First-principles data

r2SCAN + SOC run on magnesium orthoarsenate (Mg₃(AsO₄)₂) (P2₁/c, No. 14), holes (remark: The holes are so heavy that they may hop rather than move in bands, which the calculation assumes) finished: Seebeck coefficient at 600 K (doping 1e+18 per cm³) = 866 μV/K, Seebeck coefficient at 600 K (doping 1e+19 per cm³) = 668 μV/K, Seebeck coefficient at 600 K (doping 1e+20 per cm³) = 469 μV/K, Seebeck coefficient at 600 K (doping 1e+21 per cm³) = 269 μV/K